First-principles data

When TmYBi2 [R-3m, no. 166] is calculated with r2SCAN (remark: 4f moments left out), the magnetic moment per atom is 0.00 Bohr magnetons per atom.

When Mn3Si2O(PO4)6 [P-31c] is calculated with r²SCAN+U, the ΔHf is -2.39 eV/atom.

We ran r²SCAN+U on alpha-chromic oxide and found that its D_calc is 5.20 g/cm^3 and its energy above the convex hull of competing phases is -156 meV atom⁻¹. In the lab, it shows a density of 5.21 g/cm³ (eskolaite, 298 K).

We ran r2SCAN on lanthanum chloride molybdate [P2_1/c, no. 14] and found that its magnetic moment per atom is 0.00 Bohr magnetons per atom.

We ran r2SCAN on the (114) surface of Ti3Ge [I4/mmm] and found that its E_surf is 1.92 J/m^2.

When Y3Rh8Ga3 [Pm-3m, no. 221] is calculated with r2SCAN, the compression modulus is 130 GPa.

We ran r2SCAN on ZnHfN2 [P3m1, no. 156] and found that its D_calc is 9.37 g/cm^3, its energy above the convex hull of competing phases is -69 meV atom⁻¹ and its E_coh is 5.53 eV/atom.

We ran r2SCAN on Sn7Ge15IrO44(AsO4) [P1, no. 1] and found that its shear modulus μ is 50 GPa and its E-modulus is 124 GPa.